gaseous FeCpEt(CO)⁺, doublet, cation of: carbonyl(cyclopentadienyl)(ethyl)iron / ωB97X-D3(BJ) / Fe Hirshfeld charge: 0.20 e / Hirshfeld charge of the cyclopentadienyl ligand: 0.39 e / Hirshfeld partial charge on the ethyl (Et) ligand: 0.24 e / Hirshfeld charge on the CO ligand: 0.16 e / Hirshfeld spin on Fe: 1.07 / sum of Hirshfeld atomic spin populations over the Cp ligand: -0.03
Ru(0001)-(2×2)-O (0.25 ML, hcp sites), inhibitor layer of aniline (bound by aniline → C6H6N* + ½ H2), 1.76 nm² surface unit cell / rev-vdW-DF2//r2SCAN+rVV10 (remark: r2SCAN+rVV10 missed its lab check on layers' densities and losses) / full-layer coverage, until sites run out or further molecules gain over 0.6 eV less than the first: 4.0 molecules per nm²